Calculated properties

compound, space group, case, method, remark, result
interstitial O near the a-HfO₂/a-InGa₃Zn₂O₈ interface, -, "interface 1, 1.1 Å into a-InGa₃Zn₂O₈, charge +2: bonded to 1 Hf + 1 O, charge -2: bonded to 1 Ga + 1 Hf + 1 In", HSE, one site in one model; a metastable level; the glass itself may hold the carrier; includes a wider rearrangement of the stack; not converged with the cell's size; this method missed its lab check; includes rebonding, mass-weighted displacement ΔQ between the charge states (0/-1) 25.5 amu^½ Å
alpha-Al₂O₃, R3̄c, "substitutional Pt on the Al site, overall spin moment 2 μB when the defect charge is -1, 1 μB when it is -2", r²SCAN, one charge is never the lowest (negative U), mass-weighted displacement ΔQ between the charge states (-1/-2) 8.78 amu^½ Å; largest displacement of an atom between the charge states (-1/-2) 0.60 Å
baddeleyite (ZrO₂), -, "substitutional Tc on the Zr site, overall spin moment 0 μB when the defect charge is +3, 1 μB when it is +2", HISS, -, mass-weighted displacement ΔQ between the charge states (+3/+2) 2.05 amu^½ Å; largest displacement of an atom between the charge states (+3/+2) 0.18 Å
alpha-quartz SiO₂, P3₂21, "interstitial H adjacent to substitutional Al on the Si site, overall spin moment 1 μB when the defect charge is +1, 0 μB when it is 0", r²SCAN, one charge would lose its carrier to a band; depends on the cell's size, mass-weighted displacement ΔQ between the charge states (+1/0) 1.14 amu^½ Å; largest displacement of an atom between the charge states (+1/0) 0.11 Å
wurtzite GaN, P6₃mc, "Ga vacancy adjacent to substitutional Zn on the Ga site, overall spin moment 3 μB when the defect charge is -1, 2 μB when it is -2", r²SCAN, the spin is unsure; the pair isn't bound at some charges, mass-weighted displacement ΔQ between the charge states (-1/-2) 1.26 amu^½ Å; largest displacement of an atom between the charge states (-1/-2) 0.07 Å
interstitial H near the a-HfO₂/a-Al₂O₃ interface, -, "on the a-HfO₂ side, 2.7 Å from interface 1, bonds: 1 O at charge +1, 2 Hf at charge -1", HSE, one site in one model; includes a wider rearrangement of the stack; its depth differs with its charge; this method missed its lab check; includes rebonding, mass-weighted displacement ΔQ between the charge states (+1/-1) 17.0 amu^½ Å
interstitial indium near the interface between amorphous SiO₂ and amorphous InGaZnO₄ in model 2, -, "host a-SiO₂, depth from interface 1: 0.6 Å, bonded neighbors: 6 O at q = +3, 6 O at q = +1", HSE, one site in one model; includes a wider rearrangement of the stack; not converged with the cell's size; this method missed its lab check; includes rebonding, mass-weighted displacement ΔQ between the charge states (+3/+1) 19.3 amu^½ Å
cubic diamond (C), -, "W on a lattice site, overall spin moment 2 μB when the defect charge is 0, 1 μB when it is -1", r²SCAN, -, mass-weighted displacement ΔQ between the charge states (0/-1) 0.19 amu^½ Å; largest displacement of an atom between the charge states (0/-1) 0.01 Å
anatase TiO₂, I4₁/amd, "substitutional Mg on the Ti site, overall spin moment 2 μB when the defect charge is +2, 1 μB when it is +1", r²SCAN, the same atoms are lower as another defect; one charge would lose its carrier to a band, mass-weighted displacement ΔQ between the charge states (+2/+1) 1.88 amu^½ Å; largest displacement of an atom between the charge states (+2/+1) 0.13 Å
Si dangling bond back-bonded to three N atoms near the Si₃N₄/GaN(11̄00) interface, -, distance from interface 1 into the amorphous Si₃N₄: 4.5 Å, HSE, one site in one model; one charge is only metastable; this method missed its lab check; includes rebonding, mass-weighted displacement ΔQ between the charge states (+1/-1) 8.1 amu^½ Å
baddeleyite-type HfO₂, -, "substitutional Ta on the Hf site adjacent to substitutional N on the O site, at the O site with 4 Hf neighbors (average distance 2.20 Å), spin moment 0 μB in the 0 charge state and 1 μB in the -1 charge state", HSE, -, mass-weighted displacement ΔQ between the charge states (0/-1) 1.48 amu^½ Å; largest displacement of an atom between the charge states (0/-1) 0.13 Å
bixbyite In₂O₃, Ia3̄, "In vacancy adjacent to substitutional Ga on the In site, In sites with 6 O ligands, mean bond length 2.19 Å, and 6 O ligands, mean bond length 2.19 Å, net spin moment 0 μB when the charge is -1 and 1 μB when it is -2, metastable geometry at charge -1", r²SCAN, one charge is never the lowest (negative U), mass-weighted displacement ΔQ between the charge states (-1/-2) 5.43 amu^½ Å; largest displacement of an atom between the charge states (-1/-2) 0.77 Å
4H-SiC, -, "interstitial F adjacent to Si on the C site, hexagonal C site, spin moment 0 μB in charge state +1 and 1 μB in charge state 0, metastable in charge state +1", r²SCAN, one charge is never the lowest (negative U), mass-weighted displacement ΔQ between the charge states (+1/0) 5.52 amu^½ Å; largest displacement of an atom between the charge states (+1/0) 0.93 Å
zinc-blende GaAs, F-43m, "Ga on As's site next to interstitial H, net spin 0 μB at charge +1 and 1 μB at charge 0", HSE, the spin is unsure, mass-weighted displacement ΔQ between the charge states (+1/0) 3.78 amu^½ Å; largest displacement of an atom between the charge states (+1/0) 0.30 Å
ZnTe, F-43m, "Sb on Zn's site, net spin 1 μB at charge 0 and 0 μB at charge -1", HISS, -, mass-weighted displacement ΔQ between the charge states (0/-1) 12.10 amu^½ Å; largest displacement of an atom between the charge states (0/-1) 1.25 Å
A-type La₂O₃, -, "substitutional Co on the La site, overall spin moment 5 μB when the defect charge is +3, 6 μB when it is +2", DD-r2SCAN, the same atoms are lower as another defect; may be a broken-symmetry spin state; the spin is unsure, mass-weighted displacement ΔQ between the charge states (+3/+2) 4.14 amu^½ Å; largest displacement of an atom between the charge states (+3/+2) 0.36 Å